First-principles data

Calculations on an In atom (bonded to 6 O at 2.07 to 2.61 Å) in a-InGaZnO (In:Ga:Zn = 4:1:1) (defect-free, quenched sample 5) with HSE06 on r2SCAN geometries (remark: such values missed their lab check, which had only other elements; a learned potential made the glass) yield a ¹¹⁵In C_Q of -222 MHz.

With PBE0-D3(BJ)/SMD//B3LYP-D4, we obtain for the aqueous cleavage of the Al-N bond of Al(OH)2(H2O)-NHAl(OH)2(H2O) (a cluster model of AlN) by acetic acid (3 further explicit waters, etchant at 1 mol/L, a path on which the metal first binds the new group) (remark: this method missed its lab check; no saddle was found, so a constrained structure stands in for it; includes the metal's uptake of water; the metal may hold too few waters; forms with a further bridge, which can be much lower, were left out) a ΔG‡(TS2) with respect to the separated reactants for Al–N bond scission at 25 °C of 27.4 kJ/mol.

Calculations on Si on Hf's site next to a vacancy of O in HfZrO4 (Pc) (on the O site with 2 Hf + 1 Zr neighbours at a mean 2.11 Å, net spin 1 μB at charge +1 and 0 μB at charge 0, in a metastable form at charge +1) with r2SCAN (remark: it has rearranged away from the named sites; one charge is never the lowest (negative U); this method missed its lab check) yield an ε(0/+1) − Ev of 2.01 eV and an Ec − ε(0/+1) of 2.46 eV.

With r2SCAN + harmonic transition-state theory, we obtain for diffusion of interstitial F in TaB2 (No. 191) (in the fastest direction, within the (001) plane) (remark: not checked against measurements; the real crystal is probably full of vacancies, unlike this ideal one; most of the impurity would be trapped at vacancies, so a measured diffusivity would be lower) a base-10 logarithm of the diffusivity D (m²/s) at 100 °C of -11.7, a base-10 logarithm of the diffusivity D (m²/s) at 400 °C of -9.6, a base-10 logarithm of the diffusivity D (m²/s) at 800 °C of -8.6, a diffusion activation energy Q (from the slope of the Arrhenius plot at 400 °C) of 0.35 eV and a common logarithm of the diffusion frequency factor D₀ in m²/s at 400 °C of -6.9.

Calculations on an ordered monolayer of the thiol C11H22S (R-SH → RS* + H*, R = undec-10-enyl, H* on a surface anion) on bare monoclinic HfO2(001) with rev-vdW-DF2 (remark: not checked against measurements; the surface may rebuild to a lower form; a small difference, which magnifies errors; at one density or more, includes a rearrangement of the surface) yield a reaction energy per additional molecule as coverage goes from 2.53 to 3.79 nm⁻² (negative if favourable) of -2.3 eV.

Calculations on an intermediate of the gas-phase ligand exchange Mo(CH2CHCH2)Cp(CO)2 + TiCl4 → MoCpCl(CO)2 + Ti(CH2CHCH2)Cl3 (singlet, with both the old and the new bonds) with r2SCAN-D4//ωB97X-D3(BJ) (remark: not checked against measurements) yield an enthalpy change from the free reactants at 298 K of 84.4 kJ/mol.

Calculations on the reaction Cu(hfac)2* → Cu(CF3C(O)CC(CF3)O)(hfac)* + H* on Al/Cu-terminated η2-CuAl(001) (axes b < c < a) (hfac: hexafluoroacetylacetonate) with r2SCAN+rVV10//rev-vdW-DF2 (remark: this method puts whole depositions too far uphill) yield a reaction energy for separately adsorbed reactants and products of -0.08 eV.

Calculations on SiH2I2 adsorbed on the silicon-terminated (112) face of tetragonal WSi2 already carrying 14.5 silicon adatoms per square nanometer (1.24 nm² cell) with RPBE//rev-vdW-DF2 (remark: the same calculation in rev-vdW-DF2 missed its lab check on clean surfaces; the surface itself rearranges; the layer rearranges into a lower form than its reference; an adsorbed state may be short-lived; the search may have missed a lower arrangement of the layer) yield an adsorption energy (negative values indicate binding) of 0.10 eV and an adsorption energy difference from the bare surface (positive if weaker) of -0.08 eV.